DFT results

r²SCAN run on orthorhombic strontium silver aluminum silicide (SrAgAl2Si) (No. 44), (100) slab, t_film = 8.4 Å finished: D(E) averaged from about 0.2 eV below to about 0.2 eV above EF = 0.398 states/eV per atom
GGA-PBEsol run on monoclinic K2SrZn2Se3S (No. 8) (remark: doubtful: the cell and its end members may not have kept one structure) finished: energy of mixing ΔE_mix (reference states: K2SrZn2S4 and K2SrZn2Se4, both in space group C2/m) = 8.192 meV per atom
r²SCAN run on cubic TiNbMo2 intermetallic (No. 225), point defect Mo_{Nb}^{0}, calculated in a cell of 32 atoms finished: D(E) averaged from about 0.4 eV below to about 0.4 eV above EF = 1.101 states/eV per atom
PET-OMat-S (machine-learned potential) run on tetragonal SnGeSi4 (No. 119), (100) slab, 6.0-Å-thick slab passivated with hydrogen finished: excess energy per unit surface area vs. the bulk and free H2 molecules = 0.121 J/m^2
HISS run on PdTe2 (P-3m1) finished: D(E) averaged from about 0.4 eV below to about 0.4 eV above EF = 0.333 states/eV per atom
PET-OMat-S (machine-learned potential) run on trigonal yttrium scandium nitride (YScN2) (No. 164), point defect V_{Y}^{0} (site 1 of 2), 48-atom cell, chemical potentials of the pure elements finished: defect formation energy = 8.33 eV
r²SCAN run on orthorhombic Nb5Cr intermetallic (No. 65), point defect Cr_{Nb}^{0} (site 3 of 3), calculated in a cell of 24 atoms finished: mean radial shift ⟨Δr⟩ of the defect's first neighbours (negative if inward) = -0.041 Å, maximum change in position of a host atom = 0.083 Å
optB88-vdW run on tetragonal Ir4Rh intermetallic (No. 87), (110) slab, t_film = 4.3 Å finished: D(E) averaged from about 0.2 eV below to about 0.2 eV above EF = 1.845 states/eV per atom
GGA-PBEsol run on orthorhombic Mo3GeSi5 (No. 44), (010) slab, t_film = 19.3 Å finished: E_surf = 3.01 J/m^2
HSE12s run on Si2CGe (Pm) finished: D(E) averaged from about 0.4 eV below to about 0.4 eV above EF = 0.077 states/eV per atom
GGA-PBEsol run on monoclinic barium indium germanide (Ba3In4Ge2) (No. 12), point defect V_{In}^{0} (next to 1 Ge and 2 In), calculated in a cell of 27 atoms finished: D(E) averaged from about 0.4 eV below to about 0.4 eV above EF = 0.415 states/eV per atom
rev-vdW-DF2 run on trigonal HfZrSe3Te (No. 164), point defect V_{Se}^{0} (site 1 of 3), calculated in a cell of 36 atoms finished: D(E) averaged from about 0.4 eV below to about 0.4 eV above EF = 0.365 states/eV per atom
rVV10 run on orthorhombic LuSBr (No. 59), point defect As_{S}, on 1 of 8 sublattice sites finished: theoretical largest spacing between adjacent energy levels near the Fermi level = 1.750 eV, theoretical HOMO-LUMO gap = 0.161 eV
HSE run on rhombohedral Rh2AgSn4 intermetallic (No. 166), (10-11) slab, t_film = 3.6 Å finished: theoretical band gap = 0.00 eV
GGA-PBEsol run on Mo2Si3C5 (Imm2), (010) surface, 22.9 Å film finished: D(E) averaged from about 0.2 eV below to about 0.2 eV above EF = 0.508 states/eV per atom
HSE12s run on rhombohedral CoPt3 intermetallic (No. 166) finished: theoretical band gap = 0.00 eV
r2SCAN+SOC run on tetragonal cesium silver copper bromide (Cs2AgCuBr6) (No. 139), (100) slab, t_film = 14.8 Å finished: E_surf = 0.17 J/m^2
GGA-PBEsol run on tetragonal MgY5Sc4 intermetallic (No. 123) finished: lowest ω_opt(Γ) (< 0 if imaginary) = 40.52 cm-1
HSE run on cubic PtPdCu2 intermetallic (No. 225), (110) slab, t_film = 10.5 Å (remark: doubtful: it includes the strain energy of another functional's geometry) finished: E_surf = 1.52 J/m^2
r²SCAN run on orthorhombic SnSiGe2C4 (No. 24) finished: energy of mixing ΔE_mix (reference states: SiGeC2 and SnGeC2, both in space group P-4m2) = 6.847 meV per atom
r²SCAN run on tetragonal ordered AgCl0.5Br0.5 (No. 122) finished: E_f = -0.54 eV atom⁻¹
r²SCAN run on tetragonal ScCo2BSi (No. 107), (100) slab, t_film = 5.4 Å finished: work function φ = 4.35 eV
r²SCAN run on NbTi2SnS8 (C2), sheet, 3 layers finished: D(E) averaged from about 0.2 eV below to about 0.2 eV above EF = 0.345 states/eV per atom
r²SCAN run on rhombohedral ordered AlAs0.4Sb0.6 (No. 160), point defect V_{Al}^{0} (site 1 of 5), calculated in a cell of 40 atoms (remark: doubtful: the moment doesn't fit the electron count, so bands are partly filled on this k-mesh) finished: theoretical largest spacing between adjacent energy levels near the Fermi level = 0.427 eV, theoretical HOMO-LUMO gap = 0.000 eV
r2SCAN+D3(BJ)-ATM run on monoclinic SnSSe (No. 12), ultrathin sheet, 2-layer stack finished: harmonic average of the effective mass of holes over crystal directions = 0.378 mₑ
OFR2 run on orthorhombic Sr2PdZn3Ga4 intermetallic (No. 21), point defect Al_{Ga} (site 2 of 3), on 1 of 12 sublattice sites finished: D(E) averaged from about 0.4 eV below to about 0.4 eV above EF = 0.419 states/eV per atom
r²SCAN run on hexagonal lithium strontium phosphide (LiSrP) (No. 187), point defect La_{Sr}, on 1 of 8 sublattice sites finished: theoretical largest spacing between adjacent energy levels near the Fermi level = 0.890 eV, theoretical HOMO-LUMO gap = 0.000 eV
revTPSS run on tetragonal magnesium germanium nitride (No. 122), (110) slab, t_film = 5.0 Å (remark: doubtful: it includes the strain energy of another functional's geometry) finished: E_surf = 1.84 J/m^2
OFR2 run on orthorhombic hafnium titanium nickel silicide (Hf2TiNi4Si4) (No. 71), point defect Si_{Ni}^{0}, 33-atom cell, chemical potentials of the pure elements (remark: doubtful: it includes the strain energy of another functional's geometry) finished: defect formation energy = 1.83 eV
HSE run on wurtzite mercury sulfide finished: theoretical band gap = 0.46 eV; vs observed: HgS (P3121): band gap = 2.0 eV (red form)
HISS+SOC run on chalcopyrite Ga0.5Al0.5As finished: theoretical band gap = 2.23 eV
PET-OMat-S (machine-learned potential) run on Zr4Co (Ibam) finished: cell volume per atom = 20.7 Å3/atom